DFT results

formula	symmetry	system	theory	remark	result
tetragonal Ti2Nb2CN3(110) surface	P4/mmm, #123	8.6-Å-thick slab	PBEsol+DMFT	-	largest local d moment surviving at long times in the paramagnet 0.125 μ_B; maximum equal-time d-shell moment 1.609 μ_B; quasiparticle mass enhancement 1.133
monoclinic Ga6AlSb7	Cm, #8	-	HSE06	-	calculated width of the largest electronic gap close to E_F 0.847 eV; calculated energy gap between occupied and unoccupied states 0.847 eV
tetragonal MnPd4	I4/m, #87	-	r2SCAN	not the ground state	calculated band-gap energy 0.00 eV
CaAg2Se2	P-3m1	Zn substituting for Ag, 1 in 12	PET-OMat-S (machine-learned potential)	-	substitutional energy 0.04 eV
tetragonal YRh2Zn4(100) surface	P42/mnm, #136	11.0-Å-thick slab	PBEsol	-	surface energy σ 1.72 J/m2
monoclinic Sc4AuSe3(010) surface	P2/c, #13	7.7-Å-thick slab	HSE06	-	electronic DOS in a window of about ±0.2 eV centered on the Fermi energy 0.696 states/eV per atom
tetragonal Sc2InAlN4	P4/mmm, #123	-	HSE12	-	calculated direct gap E_g,dir 2.388 eV
tetragonal Mg2HgZn2Se5(100) surface	I-4m2, #119	4.1-Å-thick slab	r2SCAN	-	calculated band-gap energy 2.17 eV